First-principles data

Compound, Symmetry, System, Functional, Maximum first-shell bond length around chlorine [angstrom], Volumetric strain [%]
C₄Cl₄S₃, P-1, 3 GPa, r2SCAN+D3(BJ), 2.066, -14.43